First-principles data

HSE06 hybrid DFT run on Ca₃C (Cmme, no. 67) finished: density of states within about 0.2 eV of the Fermi energy = 0.594 states/eV per atom
r2SCAN+SOC run on Zn₂Au₂Sc₃Ge₂ (Cm, no. 8) finished: density of states within about 0.2 eV of the Fermi energy = 0.495 states/eV per atom